formula; space group; system; functional; remark; substitutional energy [eV]
ordered Sn0.5Si0.5O2; Cmmm; Sb_Sn, 1 in 4; PBE+D3(BJ); doubtful: it includes the strain energy of another functional's geometry; 2.21
MoN2Ti; P6_3/mmc; W_Mo, 1 in 8; DFT-PBE; -; 0.22
ordered W0.5Mo0.5Se2; P-3m1; Nb_W, 1 in 6; rev-vdW-DF2; -; -0.89
CMoNTi; P3m1; F_C (site 2 of 2), 1 in 8; PET-MAD-S 1.6 (machine-learned potential); -; -2.69